Calculated properties

According to RPBE, Cu diffusion along the (11-21)[1-100] symmetric tilt grain boundary in hcp Ru (remark: the same calculation in r2SCAN missed its lab check) has an energy of Cu in the substitutional position above its ground-state configuration there of 0.00 eV and an energy of the Cu–vacancy pair on the Ru lattice sites above the Cu ground-state configuration there of 1.71 eV.